DFT results

Crystal	Case	Functional	Shortest adsorbate–surface W–As distance [Å]	Largest W-F bond length change upon adsorption [Å]
WF6 adsorbed on bare GaAs(110)	coverage 0.74 per nm², intact	r²SCAN+rVV10	2.83	0.099